DFT results

compound & system & theory & remark & KE of reflected He [eV] & E$_f$/E$_i$ of the scattered He [%] & polar exit angle θ$_f$ of scattered He, measured from the normal [deg] & angular deflection of the scattered helium from its initial direction [deg] \\
\hline
rearranged form of amorphous Si3N4 with F and NH & one impact of a neutral 25 eV He atom, incident along the normal, on a line that passes 1.77 Å from H 0.7 Å above the top and 1.30 Å from N at the top, slab at 0 K & r2SCAN molecular dynamics & not checked against measurements; one trajectory, not a mean; a learned potential made the glass & 13.57 & 54.3 & 57 & 123 \\